Calculated properties

Within DFT (PBEsol), tetragonal BeZnSnPbBi4 (space group #82) is found to have a density of states within about 0.2 eV of the Fermi energy of 0.187 states/eV per atom. hexagonal titanium selenide TiSe (space group #187) was studied in HSE06 hybrid DFT, where its density of states within about 0.2 eV of the Fermi energy equals 0.120 states/eV per atom. rhombohedral strontium platinum fluoride SrPtF (space group #166) (with the lattice vectors of BaPtF) was studied in BLYP, where its density of states within about 0.2 eV of the Fermi energy equals 0.444 states/eV per atom. rhombohedral molybdenum manganese silicide Mo2Mn3Si (space group #166) (with the lattice vectors of Nb2Mn3Si) was studied in r²SCAN+rVV10, where its density of states within about 0.2 eV of the Fermi energy equals 0.852 states/eV per atom, its spin polarization around the Fermi energy equals 24.86 % and its maximum spin magnetic moment on a single atom equals 2.170 μB. Within r²SCAN+rVV10, rhombohedral gold nickel telluride AuNiTe2 (space group #166) (with the lattice vectors of AgNiTe2) is found to have a density of states within about 0.2 eV of the Fermi energy of 0.604 states/eV per atom and an average band velocity magnitude at EF of 6.700 10⁵ m/s. Zn2GaAl (space group C2/m) was studied in LAK, where its density of states within about 0.2 eV of the Fermi energy equals 0.282 states/eV per atom and its average band velocity magnitude at EF equals 14.47 10⁵ m/s. Within HSE06 hybrid DFT, tetragonal Mo-Pt-Rh compound Mo2PtRh (space group #139) is found to have a density of states within about 0.2 eV of the Fermi energy of 0.508 states/eV per atom and an average band velocity magnitude at EF of 6.995 10⁵ m/s. rhombohedral La-Ni-Cu-Ga compound LaNiCuGa (space group #160) (+3% strain along the [1-100] axis, no transverse cell relaxation) was studied in HSE06 hybrid DFT, where its density of states within about 0.2 eV of the Fermi energy equals 0.616 states/eV per atom, its average band velocity magnitude at EF equals 4.458 10⁵ m/s, its strain energy equals 6.948 meV atom⁻¹ and its uniaxial tensile stress (negative in compression) equals 3.810 GPa. Within mBEEF, cubic zirconium palladium nickel germanide ZrPdNiGe (space group #216) is found to have a density of states within about 0.2 eV of the Fermi energy of 0.461 states/eV per atom and an average band velocity magnitude at EF of 4.535 10⁵ m/s. ScRh2PtB (space group P4/mmm) (on the lattice of ScRh2NiB) was studied in DFT-LDA, where its density of states within about 0.2 eV of the Fermi energy equals 0.077 states/eV per atom. Within DFT-LDA, Ta7Ir (space group I4/mmm) is found to have a density of states within about 0.2 eV of the Fermi energy of 0.680 states/eV per atom. Ni2Sn3 (space group P-3m1) (on the lattice of Ni2In3) was studied in DFT-LDA, where its density of states within about 0.2 eV of the Fermi energy equals 0.505 states/eV per atom. Within BEEF-vdW, orthorhombic Ba2Au4ZnGaIn2 (space group #21) ((001) plane strained biaxially by +2%, remaining dimensions unchanged) is found to have a density of states within about 0.2 eV of the Fermi energy of 0.576 states/eV per atom, a strain energy of 5.187 meV atom⁻¹ and an average in-plane normal stress (+ tensile, − compressive) of 1.649 GPa. cubic Nb-Pd-Ga compound Nb6PdGa (space group #200) was studied in DFT (PBEsol), where its density of states within about 0.2 eV of the Fermi energy equals 1.498 states/eV per atom, its Voigt–Reuss–Hill shear modulus equals 68.78 GPa, its Young's modulus (Voigt–Reuss–Hill average) equals 184.0 GPa, its elastic stiffness constant C11 equals 322.0 GPa, its elastic stiffness constant C12 equals 122.8 GPa and its elastic stiffness constant C44 equals 53.46 GPa. Within DFT (PBEsol), Rb2PdF5 (space group P4/mmm) (at 7.5 GPa) is found to have a density of states within about 0.2 eV of the Fermi energy of 0.062 states/eV per atom. Within MS-B86bl, monoclinic Ca-Au-In-Ga compound CaAuInGa (space group #12) (at 4.5 gigapascals) is found to have a density of states within about 0.2 eV of the Fermi energy of 0.290 states/eV per atom. Within r2SCAN meta-GGA, tetragonal ordered Zr0.5Hf0.5Ir3 (space group #123) is found to have a density of states within about 0.2 eV of the Fermi energy of 0.670 states/eV per atom. Within DFT-LDA, tetragonal W-Cr compound W3Cr5 (space group #123) (with the lattice vectors of V3Cr5) is found to have a density of states within about 0.2 eV of the Fermi energy of 0.608 states/eV per atom. Within r2SCAN meta-GGA, cubic Sr-Cu-In compound SrCu4In (space group #216) (with the lattice vectors of CaCu4In) is found to have a density of states within about 0.2 eV of the Fermi energy of 0.423 states/eV per atom, an isotropically averaged Drude plasma energy of 4.776 eV and a direction-averaged ρλ of 12.74 10⁻¹⁶ Ω m². trigonal manganese telluride MnTe2 (space group #164) (with the lattice vectors of VTe2) was studied in rVV10, where its density of states within about 0.2 eV of the Fermi energy equals 0.675 states/eV per atom, its average band velocity magnitude at EF equals 3.894 10⁵ m/s, its spin polarization around the Fermi energy equals -4.76 % and its maximum spin magnetic moment on a single atom equals 3.022 μB. Experimentally, unstrained MnTe2 (cubic, Pa-3) has an ordered moment of 5 μB (for Mn, 4.2 K). rhombohedral Ga3AlPSb3 (space group #160) was studied in rev-vdW-DF2, where its density of states within about 0.2 eV of the Fermi energy equals 0.044 states/eV per atom. Within DFT (PBEsol), tetragonal Mg-V-Rh compound MgV2Rh3 (space group #123) is found to have a density of states within about 0.2 eV of the Fermi energy of 1.120 states/eV per atom, a Voigt–Reuss–Hill shear modulus of 77.88 GPa, a Young's modulus (Voigt–Reuss–Hill average) of 204.3 GPa, an elastic stiffness constant C11 of 290.4 GPa, an elastic stiffness constant C12 of 112.3 GPa and an elastic stiffness constant C13 of 145.9 GPa. Within DFT (PBEsol), tetragonal Zr-In-Zn compound Zr2InZn (space group #123) is found to have a density of states within about 0.2 eV of the Fermi energy of 0.848 states/eV per atom, an average band velocity magnitude at EF of 2.928 10⁵ m/s, a Voigt–Reuss–Hill shear modulus of 46.06 GPa, a Young's modulus (Voigt–Reuss–Hill average) of 120.9 GPa, an elastic stiffness constant C11 of 144.2 GPa and an elastic stiffness constant C12 of 88.40 GPa. tetragonal Ta-Pd-Ni compound TaPd2Ni (space group #123) (under biaxial strain of -2.4% in the (001) plane) was studied in r2SCAN meta-GGA, where its density of states within about 0.2 eV of the Fermi energy equals 1.195 states/eV per atom, its average band velocity magnitude at EF equals 2.037 10⁵ m/s, its spin polarization around the Fermi energy equals 49.52 %, its maximum spin magnetic moment on a single atom equals 0.310 μB, its strain energy equals 18.14 meV atom⁻¹ and its average in-plane normal stress (+ tensile, − compressive) equals -8.740 GPa. tetragonal Y-Cu-In compound YCuIn5 (space group #123) was studied in DFT-LDA, where its density of states within about 0.2 eV of the Fermi energy equals 0.394 states/eV per atom. Within WC, trigonal In-Sn compound In7Sn2 (space group #162) (under biaxial strain of +1.6% in the (11-20) plane) is found to have a density of states within about 0.2 eV of the Fermi energy of 0.457 states/eV per atom. CaSrGaSi (space group Amm2) was studied in HSE03, where its density of states within about 0.2 eV of the Fermi energy equals 0.283 states/eV per atom. trigonal TaPt2SSe5 (space group #156) (at 3 gigapascals) was studied in OFR2, where its density of states within about 0.2 eV of the Fermi energy equals 0.302 states/eV per atom. Within AM05, trigonal LaY2NC2 (space group #164) (under biaxial strain of +2% in the (0001) plane) is found to have a density of states within about 0.2 eV of the Fermi energy of 1.075 states/eV per atom, a strain energy of 9.479 meV atom⁻¹ and an average in-plane normal stress (+ tensile, − compressive) of 4.290 GPa. Within r2SCAN meta-GGA, Au5Sn (space group R32) (at 10 GPa) is found to have a density of states within about 0.2 eV of the Fermi energy of 0.246 states/eV per atom. trigonal NbHf2SiC4 (space group #156) (with the lattice vectors of NbTi2SiC4) was studied in optB88-vdW, where its density of states within about 0.2 eV of the Fermi energy equals 0.360 states/eV per atom. LaAuGa6 (space group P4/mmm) (at 15 GPa) was studied in TM, where its density of states within about 0.2 eV of the Fermi energy equals 0.239 states/eV per atom.